Computed values

PBEsol on r2SCAN geometries run on o-Hf0.5Zr0.5O2 layer with a TiN(111) electrode on each side, Ti vacancy (in the electrode's outer plane that the polarization points towards; nearest its centre are Zr at 0.2 Å, N at 2.1 Å and N at 2.2 Å) in a stack (remark: atoms' shifts narrowly missed their lab check; one small model of the interface; atoms move off their sites; the stack's own moments are left out) finished: initial-state Zr 3d binding-energy shift caused by the defect (one atom 3.1 Å from the defect's centre) = 0.24 eV, initial-state N 1s binding-energy shift caused by the defect (mean over 2 atoms 3.6 Å from the defect's centre) = 0.05 eV